hexagonal lanthanum oxide in No. 164, N_O-Zr_La associate | r2SCAN | (3+/0) transition level above the valence band: 1.28 eV | (0/2-) transition level above the valence band: 4.17 eV
ordered InAs0.875P0.125 in No. 216, point defect C_As, position 4a, x/a = 0, y/b = 0, z/c = 0 | r²SCAN+rVV10 with HSE06 band edges | (0/-) acceptor level above the valence band: 0.03 eV | (0/-) acceptor level below the conduction band: 0.51 eV
ThNBr in P4/nmm, interstitial Th | DD-RSH-CAM | (4+/3+) transition level above the valence band: 1.41 eV | (4+/3+) transition level below the conduction band: 2.75 eV | (3+/+) transition level above the valence band: 2.37 eV | (3+/+) transition level below the conduction band: 1.79 eV | (+/0) donor level above the valence band: 2.82 eV | (+/0) donor level below the conduction band: 1.33 eV
Ba0.381Sr0.619TiO3 in No. 221, random solid solution | r2SCAN (remark: The cell didn't keep the structure that is given, since the atoms of one kind of site moved 0.09 Å together, so its values are those of a distorted form) | mean Sr–O bond distance in the given structure: 2.78 Å | mean Ba–O bond distance in the given structure: 2.82 Å
ordered Mg0.8Zn0.2O in No. 12, point defect Li_Mg, Wyckoff position 4i (0.2, 0, 0.8), at the chemical potential limit that most favours the defect | r²SCAN with HSE06 band edges (remark: further charges may be stable) | energy of formation for net charge 0 with the electron chemical potential at the VBM: 1.09 eV | energy of formation for net charge -1 with the electron chemical potential at the VBM: 2.19 eV
SrCa2Zn4 in Immm, (001) surface, ending in Ca over Zn | r2SCAN | displacement of surface calcium atoms away from the middle of the slab: -0.05 Å
bct protactinium, (110) slab, Pa termination above Pa | r2SCAN | scalar surface stress ½ Tr f (positive if tensile): 2.1 N/m
CaGa2O4 in Pna21, Li on Ca's site, site 4a at 0.18 0.49 0.05 | r²SCAN with HSE06 band edges | (0/-) acceptor level above the valence band: 1.71 eV | (0/-) acceptor level below the conduction band: 3.16 eV
IGZO (InGaZnO4) in No. 10, W_In-Zn_Ga associate, alloy in an ordered configuration | r2SCAN (remark: W_In(+3) may not be converged) | binding energy of the complex for (W_In-Zn_Ga)[2+] formed from W_In[3+] + Zn_Ga[-] (positive means attraction): 0.96 eV
Sr2NiMoO6 in I4/m, (100) surface, ending in O over O | r²SCAN+U | displacement of surface oxygen atoms away from the middle of the slab: -0.17 Å
Y4ZrN5 in No. 87, (100) slab, half a plane of ZrN termination above YN | r2SCAN | displacement of surface zirconium atoms away from the middle of the slab: -0.19 Å | displacement of surface nitrogen atoms away from the middle of the slab: -0.07 Å
Ca2SnSe3 in No. 164, (0001) slab, half a plane of Sn termination above Se, from the bulk band edges | HSE06 | valence band maximum below the vacuum level: 4.49 eV